Simulation summary

According to r²SCAN, the (010) surface of Fe5Al4Si (C2/m) has a work function of 4.43 eV.

At the PBEsol level, the (110) surface plane of VCrC2 (vanadium chromium carbide) (P4/mmm, tetragonal) shows a work function of 4.51 eV.

According to PBEsol, the (111) surface plane of NiPdTe (nickel palladium telluride) (Pnma, orthorhombic) (without spin polarization) has a work function of 4.74 eV.

According to r²SCAN, the (010) surface plane of Sr-Ir-In compound SrIrIn2 (Cmcm, orthorhombic) has a work function of 2.38 eV.

At the r²SCAN level, the (001) surface plane of Tb-Ni-In compound TbNi2In (Pmma, orthorhombic) (without spin polarization) shows a work function of 4.03 eV.

At the r²SCAN level, B27 YCu (101) shows a work function of 2.72 eV.

At the r2SCAN+rVV10 level, Y5Ge3C (11-20) (P63/mcm, hexagonal) shows a work function of 4.01 eV.

At the r²SCAN level, the (010) surface plane of V6Si5 (vanadium silicide) (Ibam, orthorhombic) shows a work function of 4.45 eV.

At the r²SCAN level, the (211) surface plane of Cu-Al compound CuAl (Pm-3m, cubic) shows a work function of 4.56 eV.

According to RPBE, the (110) surface plane of Mo-Pt compound MoPt2 (Immm, orthorhombic) has a work function of 5.03 eV.

According to r²SCAN, the (103) surface plane of Ta-Ru compound Ta2Ru (I4/mmm, tetragonal) has a work function of 4.56 eV.

According to r2SCAN+rVV10, the (011) surface of HfTi2N2 (Immm) has a work function of 3.75 eV.

According to r²SCAN, the (010) surface plane of Ag5Se3 (silver selenide) (P-1, triclinic) has a work function of 5.43 eV.

At the RPBE level, the (010) surface plane of In-Sn-Bi compound InSn2Bi (Pmmn, orthorhombic) shows a work function of 3.88 eV.

According to r²SCAN, the (011) surface of Ca3Ir (Pnma) has a work function of 2.72 eV.

At the r²SCAN level, the (150) surface plane of Hf2ZnN (hafnium zinc nitride) (Cmcm, orthorhombic) shows a work function of 3.56 eV.

At the r²SCAN level, the (10-12) surface plane of Nb-Ni-Ga compound Nb2Ni3Ga (P63/mmc, hexagonal) shows a work function of 4.01 eV.

According to r²SCAN, the (130) surface plane of La5IrSe4 (lanthanum iridium selenide) (I4/m, tetragonal) has a work function of 2.63 eV.

At the r²SCAN level, the (112) surface of HfZrIr (Pnma) shows a work function of 3.95 eV.

At the r²SCAN level, divanadium carbide (01-12) (P-3m1, trigonal) shows a work function of 3.99 eV.

According to r²SCAN, iron monoaluminide (110) (P4/mmm, tetragonal) has a work function of 4.52 eV.

At the r²SCAN level, the (011) surface of Mg2Cu (Fddd) shows a work function of 3.74 eV.

According to r²SCAN, the (151) surface plane of Li-Mg-Ag compound LiMg2Ag2 (Cmcm, orthorhombic) has a work function of 3.84 eV.

According to r²SCAN, the (11-20) surface plane of Zr-V-Al compound Zr2VAl3 (R-3m, rhombohedral) has a work function of 4.21 eV.

At the RPBE level, the (530) surface plane of PtAg2S (platinum silver sulfide) (Cmcm, orthorhombic) shows a work function of 4.26 eV.

According to r2SCAN+rVV10, the (110) surface of CuHg2Te3 (Imm2) has a work function of 4.89 eV.

According to r²SCAN, the (0001) surface plane of La-Ru compound La2Ru (R-3m, rhombohedral) has a work function of 2.32 eV.

At the r²SCAN level, the (211) surface plane of Pd4CdSi2 (palladium cadmium silicide) (P42/mnm, tetragonal) shows a work function of 4.71 eV.

According to r2SCAN+rVV10, the (103) surface plane of Cs-Au-Bi compound CsAu2Bi2 (P21/m, monoclinic) has a work function of 3.46 eV.

At the r2SCAN+rVV10 level, the (10-11) surface of InGeTe2 (R-3m) shows a work function of 4.35 eV.

At the r²SCAN level, the (20-3) surface of Sn2Te5 (C2/m) shows a work function of 4.75 eV.

According to r²SCAN, the (150) surface plane of Ti-Nb-Os compound TiNbOs (Cmcm, orthorhombic) has a work function of 3.64 eV.